Relaxed structures from a DFT study of Be on Al's site next to Ge on Al's site in AlN (P63mc)

They can include metastable forms and reference structures, such as a clean host or a free molecule. Learned potentials proposed many of the starting structures, and made any amorphous part.

A periodic cell (Al148BeGeN150, charge +1, net moment 1 μB), relaxed in r2SCAN:
300
Lattice="15.5355 0 0 -7.7677 13.4541 0 0 0 14.9367" pbc="T T T"
Al -0.004 1.793 -0.001
Al 3.1 1.797 0
Al 6.194 1.805 0.008
Al 9.361 1.772 0.001
Al 1.552 4.485 -0.001
Al 7.771 4.483 -0.001
Al 9.319 7.176 0
Al -1.546 9.844 0.007
Al -4.665 9.865 0.001
Al 1.574 9.87 0.001
Al 7.759 9.87 -0.001
Al -3.123 12.571 0.006
N 0 1.794 1.899
N 3.109 1.793 1.899
N 6.217 1.79 1.899
N 9.318 1.796 1.896
N 12.43 1.798 1.897
N -1.553 4.486 1.897
N 1.554 4.485 1.899
N 4.661 4.483 1.898
N 7.766 4.484 1.898
N 10.874 4.484 1.898
N -3.107 7.177 1.898
N 0 7.176 1.897
N 3.106 7.177 1.899
N 6.213 7.174 1.898
N 9.321 7.176 1.899
N -4.66 9.867 1.9
N -1.552 9.869 1.899
N 1.549 9.865 1.896
N 4.661 9.863 1.898
N 7.767 9.867 1.9
N -6.212 12.558 1.896
N -3.104 12.558 1.897
N -0.001 12.557 1.882
N 6.218 12.558 1.896
N 3.107 12.559 2.124
Al 1.552 0.898 2.489
Al 4.656 0.9 2.496
Al 7.769 0.924 2.505
Al 10.88 0.949 2.498
Al 13.984 0.898 2.488
Al 0 3.588 2.488
Al 3.106 3.589 2.49
Al 6.212 3.594 2.492
Al 9.319 3.599 2.489
Al 12.432 3.594 2.486
Al -1.554 6.277 2.488
Al 1.554 6.276 2.489
Al 4.661 6.278 2.488
Al 7.767 6.28 2.488
Al 10.874 6.28 2.489
Al -3.112 8.966 2.492
Al -0.003 8.959 2.493
Al 3.112 8.965 2.491
Al 6.217 8.964 2.486
Al 9.32 8.969 2.49
Al -1.581 11.648 2.502
Al 1.533 11.621 2.514
Al 4.708 11.635 2.495
Al -4.666 11.659 2.491
Al 7.773 11.661 2.485
N 1.554 0.897 4.389
N 4.661 0.896 4.391
N 7.767 0.891 4.389
N 10.873 0.902 4.398
N 13.982 0.897 4.388
N 0 3.588 4.388
N 3.107 3.587 4.389
N 6.215 3.585 4.39
N 9.319 3.586 4.388
N 12.428 3.588 4.387
N -1.554 6.279 4.388
N 1.553 6.279 4.389
N 4.66 6.278 4.388
N 7.767 6.278 4.388
N 10.875 6.279 4.388
N -3.106 8.971 4.39
N -0.001 8.969 4.39
N 3.104 8.97 4.389
N 6.213 8.969 4.387
N 9.322 8.97 4.389
N -4.658 11.661 4.389
N -1.549 11.664 4.387
N 1.542 11.659 4.399
N 4.663 11.658 4.397
N 7.768 11.661 4.386
Al 0.002 1.796 4.979
Al 3.104 1.795 4.981
Al 6.209 1.797 4.986
Al 9.317 1.8 4.988
Al 12.437 1.8 4.983
Al -1.553 4.486 4.979
Al 1.553 4.484 4.979
Al 4.659 4.485 4.98
Al 7.767 4.487 4.981
Al 10.875 4.486 4.979
Al -3.108 7.175 4.98
Al -0.001 7.172 4.981
Al 3.107 7.172 4.98
Al 6.214 7.175 4.979
Al 9.321 7.176 4.979
Al -4.662 9.866 4.981
Al -1.554 9.863 4.985
Al 1.552 9.854 4.989
Al 4.661 9.858 4.983
Al 7.767 9.866 4.978
Al -6.214 12.558 4.98
Al -3.111 12.559 4.985
Al -0.008 12.561 5.001
Al 3.109 12.559 4.981
Al 6.222 12.562 4.982
N -0.001 1.794 6.879
N 3.107 1.793 6.881
N 6.215 1.793 6.883
N 9.319 1.794 6.883
N 12.428 1.794 6.88
N -1.554 4.485 6.879
N 1.553 4.485 6.879
N 4.661 4.484 6.88
N 7.767 4.485 6.88
N 10.874 4.484 6.879
N -3.107 7.176 6.88
N -0.001 7.176 6.88
N 3.106 7.176 6.88
N 6.214 7.176 6.879
N 9.321 7.176 6.879
N -4.661 9.867 6.88
N -1.554 9.868 6.882
N 1.553 9.866 6.884
N 4.66 9.866 6.88
N 7.767 9.867 6.878
N -6.214 12.557 6.88
N -3.106 12.556 6.883
N -0.002 12.558 6.891
N 3.105 12.557 6.878
N 6.214 12.558 6.879
Al 1.552 0.897 7.47
Al 4.658 0.898 7.472
Al 7.766 0.901 7.477
Al 10.876 0.898 7.469
Al 13.983 0.897 7.471
Al -0.001 3.588 7.469
Al 3.106 3.588 7.469
Al 6.213 3.59 7.47
Al 9.321 3.591 7.471
Al 12.428 3.59 7.47
Al -1.555 6.278 7.47
Al 1.553 6.278 7.469
Al 4.661 6.279 7.469
Al 7.767 6.28 7.469
Al 10.874 6.279 7.469
Al -3.11 8.968 7.47
Al -0.002 8.967 7.473
Al 3.109 8.967 7.472
Al 6.215 8.969 7.47
Al 9.32 8.969 7.469
Al -4.663 11.659 7.471
Al -1.558 11.658 7.477
Al 1.556 11.659 7.473
Al 4.662 11.659 7.468
Al 7.768 11.659 7.47
N 1.552 0.896 9.37
N 4.66 0.897 9.373
N 7.768 0.898 9.378
N 10.874 0.897 9.368
N 13.98 0.896 9.371
N -0.001 3.588 9.369
N 3.107 3.588 9.37
N 6.214 3.588 9.371
N 9.321 3.588 9.372
N 12.427 3.587 9.37
N -1.554 6.278 9.371
N 1.553 6.279 9.37
N 4.66 6.279 9.37
N 7.767 6.279 9.37
N 10.874 6.278 9.369
N -3.108 8.969 9.371
N 0 8.969 9.373
N 3.107 8.97 9.372
N 6.213 8.97 9.37
N 9.32 8.97 9.369
N -4.662 11.661 9.372
N -1.555 11.66 9.378
N 1.554 11.659 9.373
N 4.66 11.66 9.367
N 7.766 11.661 9.37
Al 0.001 12.556 9.949
Al -0.001 1.794 9.958
Al 3.104 1.795 9.958
Al 6.21 1.798 9.956
Al 9.326 1.797 9.957
Al 12.429 1.794 9.959
Al -1.554 4.484 9.959
Al 1.552 4.484 9.958
Al 4.659 4.486 9.958
Al 7.768 4.487 9.959
Al 10.876 4.486 9.959
Al -3.108 7.174 9.958
Al -0.001 7.173 9.959
Al 3.107 7.174 9.958
Al 6.214 7.177 9.959
Al 9.32 7.176 9.958
Al -4.663 9.865 9.958
Al -1.556 9.862 9.957
Al 1.554 9.863 9.956
Al 4.662 9.868 9.959
Al 7.767 9.866 9.959
Al -6.218 12.557 9.959
Al -3.112 12.558 9.958
Al 3.111 12.558 9.951
Al 6.213 12.556 9.959
N -0.002 1.793 11.858
N 3.107 1.793 11.859
N 6.215 1.793 11.862
N 9.323 1.792 11.864
N 12.425 1.791 11.861
N -1.556 4.483 11.86
N 1.552 4.484 11.858
N 4.661 4.485 11.859
N 7.769 4.484 11.861
N 10.874 4.484 11.86
N -3.108 7.176 11.86
N -0.001 7.177 11.861
N 3.106 7.176 11.858
N 6.213 7.178 11.86
N 9.321 7.176 11.859
N -4.661 9.866 11.859
N -1.553 9.867 11.863
N 1.554 9.869 11.863
N 4.658 9.871 11.861
N 7.766 9.867 11.859
N -6.217 12.556 11.862
N -3.106 12.556 11.865
N 0.003 12.557 11.859
N 3.105 12.558 11.852
N 6.208 12.556 11.862
Al 1.55 0.897 12.447
Al 4.656 0.9 12.444
Al 7.768 0.899 12.411
Al 13.982 0.897 12.448
Al -0.001 3.587 12.447
Al 3.105 3.589 12.446
Al 6.214 3.592 12.444
Al 9.322 3.589 12.447
Al 12.427 3.585 12.45
Al -1.555 6.277 12.447
Al 1.554 6.277 12.447
Al 4.661 6.28 12.446
Al 7.767 6.281 12.447
Al 10.873 6.278 12.446
Al -3.111 8.967 12.444
Al 0.002 8.967 12.447
Al 3.11 8.967 12.445
Al 6.212 8.973 12.45
Al 9.318 8.97 12.447
Al -4.666 11.658 12.445
Al -1.552 11.66 12.414
Al 1.561 11.661 12.415
Al 7.762 11.66 12.45
Al 10.878 0.893 12.451
Al 4.656 11.663 12.452
N 1.553 0.896 14.347
N 4.663 0.897 14.347
N 7.768 0.878 14.346
N 13.982 0.897 14.346
N -0.001 3.587 14.347
N 3.108 3.588 14.347
N 6.219 3.581 14.346
N 9.321 3.565 14.349
N 12.421 3.57 14.35
N -1.554 6.279 14.348
N 1.555 6.28 14.347
N 4.66 6.279 14.346
N 7.766 6.278 14.348
N 10.873 6.276 14.347
N -3.102 8.978 14.347
N 0.012 8.983 14.35
N 3.103 8.974 14.345
N 9.318 8.972 14.348
N -4.654 11.661 14.347
N -1.517 11.675 14.35
N 7.747 11.664 14.35
N 10.872 0.817 14.362
N 6.199 8.985 14.35
N 1.6 11.705 14.357
N 4.577 11.702 14.363
Be 3.13 12.581 14.559
Al 12.417 1.76 14.931
Al -1.558 4.477 14.934
Al 4.66 4.487 14.935
Al 10.876 4.48 14.935
Al -3.108 7.173 14.935
Al 0.003 7.173 14.934
Al 3.108 7.176 14.935
Al 6.21 7.184 14.934
Al 4.638 9.899 14.932
Al -6.226 12.557 14.933
Ge 0.042 12.559 14.933
Al 6.172 12.562 14.93

A periodic cell (Al148BeGeN150), relaxed in r2SCAN:
300
Lattice="15.5355 0 0 -7.7677 13.4541 0 0 0 14.9367" pbc="T T T"
Al -0.001 1.794 0
Al 3.106 1.793 0.001
Al 6.213 1.794 0
Al 9.321 1.795 0
Al 12.428 1.796 0
Al 1.552 4.485 0.001
Al 4.659 4.485 0
Al -0.003 7.176 -0.001
Al 3.106 7.176 0
Al -1.556 9.866 -0.001
Al 1.552 9.867 0
Al 4.66 9.867 0
Al -3.109 12.556 -0.001
Al -0.001 12.557 0
Al 3.106 12.558 0.001
Al 6.215 12.557 0
N -0.001 1.794 1.902
N 3.106 1.794 1.903
N 6.213 1.794 1.903
N 9.321 1.794 1.903
N 12.428 1.794 1.902
N -1.555 4.485 1.901
N 1.552 4.485 1.903
N 4.659 4.485 1.904
N 7.767 4.484 1.9
N 10.874 4.485 1.896
N -3.108 7.176 1.894
N -0.001 7.176 1.902
N 3.106 7.176 1.903
N 6.212 7.176 1.9
N 9.321 7.177 1.894
N -4.662 9.867 1.894
N -1.554 9.867 1.901
N 1.552 9.867 1.902
N 4.66 9.867 1.903
N 7.767 9.867 1.896
N -6.215 12.557 1.901
N -3.108 12.558 1.902
N -0.001 12.558 1.902
N 3.106 12.558 1.902
N 6.213 12.558 1.902
Al 1.552 0.896 2.49
Al 4.659 0.896 2.49
Al 7.767 0.896 2.489
Al 10.875 0.897 2.489
Al 13.981 0.897 2.49
Al -0.002 3.588 2.49
Al 3.105 3.587 2.49
Al 6.213 3.587 2.486
Al 9.324 3.589 2.484
Al 12.427 3.589 2.488
Al -1.557 6.28 2.488
Al 1.551 6.279 2.49
Al 4.659 6.279 2.486
Al 7.769 6.28 2.471
Al 10.876 6.279 2.479
Al -3.11 8.969 2.485
Al -0.002 8.97 2.489
Al 3.105 8.971 2.489
Al 6.215 8.972 2.484
Al 9.322 8.972 2.479
Al -4.662 11.658 2.488
Al -1.555 11.66 2.489
Al 1.552 11.661 2.49
Al 4.66 11.662 2.489
Al 7.767 11.66 2.488
N 1.552 0.896 4.391
N 4.66 0.897 4.392
N 7.767 0.898 4.391
N 10.874 0.898 4.391
N 13.98 0.897 4.392
N -0.002 3.588 4.391
N 3.107 3.589 4.392
N 6.216 3.59 4.393
N 9.32 3.591 4.392
N 12.425 3.59 4.391
N -1.558 6.28 4.39
N 1.553 6.279 4.392
N 4.662 6.28 4.393
N 7.767 6.279 4.378
N 10.872 6.28 4.383
N -3.11 8.969 4.388
N -0.001 8.97 4.39
N 3.107 8.97 4.391
N 6.216 8.968 4.392
N 9.32 8.968 4.383
N -4.662 11.657 4.39
N -1.555 11.66 4.39
N 1.553 11.661 4.391
N 4.66 11.66 4.391
N 7.767 11.657 4.391
Al 9.321 7.176 4.945
Al -0.001 1.794 4.981
Al 3.105 1.793 4.98
Al 6.214 1.792 4.978
Al 9.321 1.794 4.976
Al 12.428 1.796 4.98
Al -1.556 4.487 4.98
Al 1.551 4.485 4.98
Al 4.658 4.484 4.978
Al 7.769 4.49 4.95
Al 10.876 4.491 4.983
Al -3.112 7.176 4.982
Al -0.004 7.176 4.98
Al 3.105 7.177 4.978
Al 6.219 7.175 4.95
Al -4.663 9.863 4.982
Al -1.557 9.865 4.979
Al 1.551 9.867 4.979
Al 4.66 9.867 4.976
Al 7.773 9.866 4.983
Al -6.215 12.556 4.98
Al -3.109 12.555 4.98
Al -0.002 12.556 4.979
Al 3.106 12.558 4.979
Al 6.215 12.557 4.98
N -0.001 1.794 6.881
N 3.107 1.794 6.881
N 6.218 1.802 6.88
N 9.316 1.802 6.878
N 12.426 1.797 6.881
N -1.557 4.487 6.88
N 1.553 4.486 6.881
N 4.662 4.486 6.881
N 7.769 4.512 6.882
N 10.87 4.496 6.884
N -3.124 7.175 6.881
N -0.004 7.176 6.88
N 3.115 7.176 6.88
N 6.238 7.164 6.882
N 9.301 7.165 6.863
N -4.67 9.853 6.881
N -1.557 9.865 6.878
N 1.553 9.866 6.88
N 4.664 9.859 6.878
N 7.774 9.858 6.884
N -6.214 12.554 6.88
N -3.11 12.555 6.88
N -0.001 12.559 6.88
N 3.106 12.557 6.879
N 6.215 12.554 6.881
Al 1.552 0.894 7.471
Al 4.659 0.894 7.471
Al 7.767 0.896 7.473
Al 10.874 0.898 7.47
Al 13.98 0.897 7.471
Al -0.004 3.589 7.471
Al 3.102 3.586 7.472
Al 6.198 3.583 7.483
Al 9.343 3.582 7.482
Al 12.426 3.593 7.476
Al -1.563 6.282 7.475
Al 1.549 6.28 7.471
Al 4.647 6.269 7.483
Ge 7.787 6.291 7.523
Al 10.873 6.281 7.526
Al -3.11 8.969 7.477
Al -0.004 8.97 7.471
Al 3.105 8.971 7.473
Al 6.219 8.992 7.482
Al 9.322 8.968 7.526
Al -4.663 11.652 7.475
Al -1.555 11.658 7.471
Al 1.552 11.66 7.471
Al 4.66 11.661 7.47
Al 7.77 11.657 7.476
N 1.552 0.894 9.37
N 4.661 0.897 9.369
N 7.768 0.898 9.37
N 10.872 0.898 9.368
N 13.979 0.896 9.37
N -0.004 3.59 9.37
N 3.109 3.59 9.37
N 6.222 3.595 9.372
N 9.318 3.588 9.368
N 12.416 3.597 9.372
N -1.567 6.284 9.371
N 1.553 6.281 9.369
N 4.67 6.283 9.372
N 7.798 6.297 9.376
N 10.823 6.31 9.396
N 9.321 8.91 9.396
N -3.105 8.972 9.37
N -0.001 8.971 9.369
N 3.107 8.97 9.37
N 6.212 8.968 9.368
N -4.664 11.648 9.371
N 7.769 11.646 9.372
N -1.554 11.66 9.369
N 1.553 11.661 9.37
N 4.659 11.659 9.368
Al -0.002 1.794 9.959
Al 3.106 1.792 9.96
Al 6.215 1.795 9.962
Al 9.321 1.796 9.963
Al 12.424 1.801 9.96
Al -1.563 4.49 9.959
Al 1.55 4.486 9.96
Al 4.663 4.487 9.965
Al 7.784 4.495 9.973
Al 10.857 4.525 9.964
Al -3.147 7.176 9.961
Al -0.01 7.176 9.959
Al 3.107 7.177 9.962
Al 6.23 7.186 9.973
Be 9.369 7.204 10.008
Al -4.681 9.833 9.961
Al 7.793 9.832 9.964
Al -1.559 9.864 9.961
Al 1.551 9.866 9.96
Al 4.662 9.867 9.963
Al -6.215 12.548 9.959
Al -3.112 12.55 9.959
Al -0.002 12.557 9.96
Al 3.107 12.558 9.96
Al 6.218 12.551 9.96
N 9.317 7.174 11.807
N -0.001 1.794 11.859
N 3.106 1.795 11.859
N 6.213 1.797 11.86
N 9.32 1.795 11.861
N 12.427 1.795 11.859
N -1.555 4.485 11.859
N 1.553 4.485 11.859
N 4.66 4.485 11.861
N 7.766 4.488 11.859
N 10.872 4.482 11.862
N -3.107 7.178 11.861
N 0 7.176 11.859
N 3.108 7.175 11.86
N 6.216 7.174 11.859
N -4.659 9.867 11.861
N -1.553 9.868 11.86
N 1.553 9.866 11.86
N 4.66 9.866 11.86
N 7.764 9.867 11.862
N -6.215 12.557 11.859
N -3.108 12.558 11.859
N -0.001 12.558 11.86
N 3.107 12.558 11.859
N 6.213 12.557 11.859
Al 1.552 0.895 12.447
Al 4.659 0.896 12.448
Al 7.767 0.898 12.45
Al 10.875 0.899 12.449
Al 13.98 0.897 12.447
Al -0.003 3.589 12.447
Al 3.105 3.588 12.449
Al 6.215 3.592 12.45
Al 9.323 3.592 12.448
Al 12.424 3.592 12.445
Al -1.56 6.281 12.445
Al 1.552 6.279 12.448
Al 4.664 6.279 12.45
Al 7.795 6.295 12.426
Al 10.851 6.293 12.412
Al 9.321 8.942 12.412
Al -3.11 8.969 12.445
Al -0.002 8.969 12.448
Al 3.107 8.97 12.45
Al 6.217 8.97 12.448
Al -4.663 11.655 12.445
Al -1.556 11.66 12.448
Al 1.553 11.661 12.449
Al 4.661 11.661 12.449
Al 7.768 11.656 12.445
N 1.553 0.898 14.349
N 4.66 0.898 14.349
N 10.874 0.897 14.349
N 13.981 0.897 14.349
N -0.001 3.588 14.349
N 9.319 3.587 14.349
N 12.428 3.588 14.348
N -1.553 6.278 14.347
N 1.553 6.279 14.349
N 7.768 6.28 14.342
N 10.872 6.28 14.335
N -3.106 8.971 14.347
N 0 8.97 14.349
N 6.212 8.969 14.349
N 9.32 8.968 14.335
N -4.662 11.662 14.347
N -1.554 11.661 14.349
N 1.553 11.661 14.349
N 4.66 11.661 14.349
N 7.767 11.662 14.348
N 7.767 0.897 14.35
N 3.106 3.588 14.35
N 6.213 3.588 14.35
N 4.66 6.279 14.35
N 3.106 8.97 14.35
Al -1.555 4.486 14.935
Al 7.768 4.488 14.93
Al 10.874 4.491 14.926
Al -3.112 7.175 14.925
Al 6.217 7.175 14.93
Al 9.323 7.178 14.921
Al -4.665 9.864 14.925
Al 7.772 9.864 14.926
Al -6.215 12.557 14.935

A periodic cell (Al148BeGeN150, charge -2), relaxed in r2SCAN:
300
Lattice="15.5355 0 0 -7.7677 13.4541 0 0 0 14.9367" pbc="T T T"
Al 3.106 1.792 -0.001
Al 4.661 4.486 -0.001
Al -3.106 7.175 0
Al 9.32 7.175 -0.001
Al -4.661 9.867 -0.001
Ge 3.181 12.514 0.03
N -0.009 1.79 1.897
N 3.107 1.794 1.9
N 6.222 1.789 1.901
N 9.334 1.787 1.897
N 12.411 1.788 1.897
N -1.554 4.484 1.897
N 1.553 4.485 1.9
N 4.66 4.485 1.9
N 7.767 4.485 1.897
N 10.874 4.485 1.901
N -3.108 7.176 1.901
N 0 7.176 1.897
N 3.106 7.185 1.897
N 6.212 7.177 1.893
N 9.321 7.176 1.9
N -4.661 9.866 1.9
N -1.554 9.867 1.901
N 1.549 9.884 1.897
N 4.657 9.89 1.876
N 7.767 9.866 1.894
N 0.012 12.549 1.897
N 6.191 12.548 1.876
N -6.217 12.558 1.893
N -3.108 12.558 1.897
Al 1.547 0.895 2.483
Al 4.664 0.896 2.486
Al 7.786 0.886 2.494
Al 13.961 0.882 2.48
Al -0.003 3.583 2.485
Al 3.107 3.588 2.487
Al 6.216 3.585 2.486
Al 9.32 3.582 2.488
Al 12.428 3.58 2.489
Al -1.552 6.278 2.487
Al 1.556 6.283 2.485
Al 4.659 6.285 2.483
Al 7.764 6.281 2.485
Al 10.873 6.277 2.489
Al -3.107 8.971 2.489
Al 0.006 8.973 2.489
Al 3.11 8.994 2.48
Al 6.201 8.98 2.474
Al 9.316 8.972 2.486
Al -4.665 11.662 2.485
Al -1.549 11.664 2.488
Al 7.752 11.665 2.474
Al 10.872 0.917 2.609
Al 1.534 11.652 2.609
Al 4.656 11.662 2.579
N 3.088 12.568 2.782
N 1.556 0.899 4.386
N 4.657 0.899 4.388
N 7.766 0.898 4.4
N 13.982 0.899 4.388
N 0.003 3.589 4.387
N 3.107 3.588 4.389
N 6.21 3.59 4.388
N 9.305 3.612 4.39
N 12.443 3.612 4.39
N -1.555 6.279 4.387
N 1.553 6.275 4.387
N 4.66 6.275 4.386
N 7.767 6.28 4.385
N 10.874 6.281 4.39
N -0.014 8.944 4.39
N 6.224 8.948 4.377
N -3.11 8.968 4.39
N 3.105 8.968 4.389
N 9.322 8.969 4.387
N -4.663 11.66 4.385
N -1.583 11.662 4.39
N 7.791 11.662 4.377
N 10.874 1.044 4.512
N 1.426 11.587 4.512
N 4.776 11.593 4.492
Al 3.103 12.559 4.754
Al -0.002 1.792 4.974
Al 3.105 1.795 4.978
Al 6.212 1.795 4.978
Al 9.304 1.828 5.021
Al 12.447 1.826 5.018
Al -1.548 4.492 4.979
Al 1.554 4.484 4.979
Al 4.659 4.486 4.978
Al 7.761 4.494 4.98
Al 10.874 4.483 4.976
Al -3.107 7.175 4.978
Al -0.004 7.167 4.979
Al 3.107 7.177 4.974
Al 6.216 7.172 4.976
Al 9.319 7.177 4.976
Al 1.535 9.834 5.018
Al 4.678 9.84 5.006
Al -4.663 9.867 4.976
Al -1.552 9.868 4.976
Al 7.761 9.87 4.969
Al -6.211 12.557 4.976
Al -3.119 12.558 4.98
Al -0.038 12.555 5.021
Al 6.245 12.555 5.006
N 3.106 12.558 6.798
N 0.009 1.799 6.875
N 3.106 1.795 6.879
N 6.203 1.8 6.878
N 9.296 1.812 6.91
N 12.455 1.81 6.907
N -1.549 4.49 6.88
N 1.554 4.484 6.88
N 4.659 4.485 6.879
N 7.762 4.491 6.881
N 10.874 4.487 6.878
N -3.107 7.175 6.88
N -0.002 7.168 6.88
N 3.107 7.165 6.875
N 6.215 7.171 6.878
N 9.32 7.176 6.878
N 1.552 9.835 6.907
N 4.663 9.836 6.891
N -4.662 9.867 6.878
N -1.556 9.865 6.878
N 7.768 9.866 6.872
N -6.21 12.558 6.878
N -3.115 12.558 6.881
N -0.028 12.57 6.91
N 6.241 12.57 6.891
Al 10.877 0.877 7.414
Al 1.571 11.668 7.414
Al 4.649 11.667 7.405
Al 1.553 0.896 7.47
Al 4.658 0.897 7.471
Al 7.756 0.903 7.48
Al 13.993 0.896 7.481
Al 0.001 3.586 7.471
Al 3.107 3.588 7.471
Al 6.212 3.59 7.471
Al 9.319 3.596 7.479
Al 12.431 3.594 7.476
Al -1.553 6.278 7.473
Al 1.555 6.278 7.471
Al 4.661 6.28 7.47
Al 7.765 6.281 7.473
Al 10.874 6.279 7.469
Al -3.108 8.97 7.469
Al -0.004 8.964 7.476
Al 3.113 8.96 7.481
Al 6.214 8.969 7.478
Al 9.317 8.972 7.467
Al -4.665 11.661 7.473
Al -1.562 11.658 7.479
Al 7.768 11.66 7.478
N 10.878 0.895 9.331
N 1.557 11.659 9.331
N 4.666 11.657 9.302
N 1.555 0.896 9.37
N 4.659 0.897 9.372
N 7.758 0.903 9.368
N 13.992 0.895 9.366
N 0.001 3.587 9.372
N 3.108 3.587 9.371
N 6.213 3.589 9.372
N 9.321 3.598 9.372
N 12.429 3.6 9.369
N -1.554 6.278 9.373
N 1.555 6.278 9.372
N 4.662 6.278 9.37
N 7.767 6.28 9.373
N 10.875 6.281 9.369
N -3.109 8.968 9.369
N -0.01 8.962 9.369
N 3.113 8.962 9.366
N 6.221 8.968 9.368
N 9.323 8.968 9.367
N -4.662 11.66 9.373
N -1.563 11.655 9.372
N 7.773 11.655 9.368
Al 9.329 1.786 9.932
Al 12.429 1.787 9.93
Al 1.56 9.869 9.93
Al 3.133 12.542 9.943
Al 0.011 12.554 9.932
Al -0.005 1.786 9.967
Al 3.105 1.792 9.962
Al 6.215 1.793 9.964
Al -1.554 4.483 9.964
Al 1.553 4.485 9.963
Al 4.661 4.488 9.962
Al 7.769 4.486 9.965
Al 10.876 4.485 9.963
Al -3.107 7.175 9.961
Al 0.002 7.176 9.964
Al 3.111 7.184 9.967
Al 6.212 7.185 9.966
Al 9.32 7.177 9.961
Al -4.663 9.866 9.961
Al -1.553 9.865 9.963
Al 4.662 9.894 9.969
Al 7.765 9.868 9.963
Al 6.191 12.542 9.969
Al -6.224 12.554 9.966
Al -3.108 12.555 9.965
N 9.322 1.791 11.824
N 12.44 1.801 11.819
N 1.553 9.853 11.819
N 4.664 9.901 11.837
N 3.156 12.529 11.811
N 6.185 12.536 11.837
N 0.003 12.558 11.824
N -0.004 1.789 11.862
N 3.106 1.792 11.862
N 6.214 1.794 11.862
N -1.553 4.485 11.862
N 1.553 4.485 11.862
N 4.661 4.486 11.862
N 7.77 4.485 11.863
N 10.877 4.485 11.861
N -3.107 7.175 11.861
N -0.001 7.174 11.862
N 3.109 7.181 11.862
N 6.215 7.182 11.862
N 9.324 7.175 11.86
N -4.659 9.864 11.86
N -1.553 9.864 11.861
N 7.774 9.863 11.856
N -6.22 12.553 11.862
N -3.106 12.555 11.863
Al 1.544 0.891 12.447
Al 4.663 0.895 12.45
Al 7.784 0.887 12.429
Al 10.897 0.853 12.371
Al 13.957 0.851 12.422
Al -0.004 3.579 12.449
Al 3.107 3.588 12.449
Al 6.217 3.587 12.45
Al 9.328 3.569 12.442
Al 12.428 3.57 12.442
Al -1.552 6.277 12.45
Al 1.559 6.286 12.449
Al 4.661 6.289 12.447
Al 7.764 6.284 12.448
Al 0.015 8.978 12.442
Al 3.134 9.014 12.422
Al 6.185 9.01 12.434
Al 9.315 8.973 12.449
Be 4.679 11.649 12.397
Al -4.667 11.66 12.448
Al -1.535 11.664 12.442
Al 1.603 11.662 12.371
Al 7.718 11.665 12.434
Al 10.875 6.275 12.45
Al -3.104 8.971 12.45
N 4.722 11.625 14.137
N 10.879 0.954 14.236
N 1.506 11.628 14.236
N 1.553 0.898 14.348
N 4.662 0.898 14.35
N 7.775 0.893 14.337
N 13.975 0.896 14.335
N 0.001 3.586 14.349
N 3.108 3.587 14.349
N 6.214 3.585 14.35
N 9.32 3.585 14.346
N 12.431 3.588 14.346
N -1.553 6.278 14.35
N 1.555 6.278 14.349
N 4.66 6.278 14.348
N 7.768 6.277 14.349
N 0.001 8.966 14.346
N 3.104 8.975 14.335
N 6.217 8.966 14.341
N 9.324 8.968 14.349
N -4.659 11.66 14.349
N -1.552 11.663 14.346
N 7.772 11.659 14.341
N 10.875 6.277 14.35
N -3.106 8.969 14.35
Al -0.014 1.784 14.928
Al 6.226 1.787 14.934
Al 9.341 1.776 14.924
Al 12.417 1.779 14.924
Al -1.555 4.481 14.934
Al 1.553 4.485 14.935
Al 7.771 4.482 14.933
Al 10.875 4.477 14.934
Al 0.003 7.178 14.934
Al 3.109 7.192 14.928
Al 6.212 7.184 14.928
Al -1.547 9.869 14.934
Al 1.56 9.883 14.924
Al 4.661 9.907 14.882
Al 7.761 9.87 14.926
Al 0.025 12.548 14.924
Al 6.179 12.537 14.882
Al -6.222 12.554 14.928
Al -3.103 12.556 14.933
